Simulation summary

## gas-phase reaction TaI3 → TaI2 + I
PBE0-D3(BJ) results
Ta-I distance to the leaving ligand in the reactant: 2.622 Å
total Wiberg-Mayer bond order to the leaving ligand: 1.11
relaxed force constant of the bond that breaks: 153 N/m
Bader charge on the leaving ligand in the reactant: -0.48 e
electronic dissociation energy to unrelaxed fragments: 368 kJ/mol